clean TiN(100), C atom (bonded to 3 H and N; one of 2 alike) of intact adsorbed 1,3-dimethylimidazol-2-ylidene, coverage 0.86 per nm²; r2SCAN ΔSCF on r2SCAN+rVV10 geometries (remark: not checked against measurements; the hole is probably overscreened in this small cell); core-level C 1s binding-energy shift (relative to C bonded to 3 H and N in gaseous IMe, after adding the adsorbate-free surface's work function): -1.36 eV; final-state (screening) part of the C 1s shift (relative to C bonded to 3 H and N in gaseous IMe, after adding the adsorbate-free surface's work function): -2.42 eV